Calculated properties

The (010) surface plane of orthorhombic Nb₂ZrC₃ (space group No. 71) (4.5 Å film) was studied in HSE12s+SOC (remark: doubtful: it includes the strain energy of another functional's geometry), where its surface energy γ equals 1.81 J/m².

The (100) surface plane of tetragonal InCd₂NaS₄ (space group No. 121) (15.1 Å film) was studied in PBEsol, where its electron affinity χ equals 4.56 eV.

orthorhombic HgAg₂GeS₂Te₂ (space group No. 42) was studied in r2SCAN+SOC, where its mean density of states in a window of roughly ±0.4 eV centred on E_F equals 0.091 states/eV per atom.

A neutral missing magnesium atom (site 2 of 2) in rhombohedral Hg₄CdMg₂Te₇ (space group No. 160) (42-atom cell, from the pure elements) was studied in PBEsol (remark: doubtful: it relaxed to a cell whose proportions differ from the given one's by over 8%), where its formation energy equals 3.19 eV.

orthorhombic CdRbKSiS₄ (space group No. 23) was studied in HSE06, where its a equals 6.566 angstrom, its cell length b equals 7.832 angstrom, its cell length c equals 8.012 angstrom, its mass density equals 3.171 g/cm3, its ⟨d_NN⟩ equals 2.480 angstrom and its mean separation ⟨d⟩ between rubidium and its 14 closest neighbors equals 3.569 angstrom.

Within HSE12s, monoclinic VBaAs₂O₈ (space group No. 12) is found to have a calculated electronic band gap of 3.67 eV.

Within LDA, monoclinic Al₆In₃BC₂ (space group No. 12) is found to have a mean density of states in a window of roughly ±0.4 eV centred on E_F of 0.249 states/eV per atom.

Within r²SCAN, orthorhombic Al₂GaB₂P₄N (space group No. 44) is found to have a mass density of 3.188 g/cm3, a ⟨d_NN⟩ of 1.962 angstrom, an a of 3.445 angstrom, a cell length b of 17.28 angstrom, a cell length c of 4.956 angstrom and an average N nearest-neighbor distance of 1.572 angstrom.